First-principles data

r²SCAN run on NbIrAuZn [P4mm] finished: N(E_F) with SOC = 0.43 per eV per atom
r²SCAN run on rhombohedral SnCrSe₂ [R3̄m, rhombohedral] finished: N(E_F) with SOC = 0.29 per eV per atom
r²SCAN run on hexagonal Hg₃Tm [P6₃/mmc, hexagonal] finished: N(E_F) with SOC = 0.47 per eV per atom
r²SCAN run on rhombohedral PtCa₃LiO₆ [R3̄c, rhombohedral] finished: N(E_F) with SOC = 0.38 per eV per atom, cohesive energy E_c including the spin-orbit interaction = 5.04 eV atom⁻¹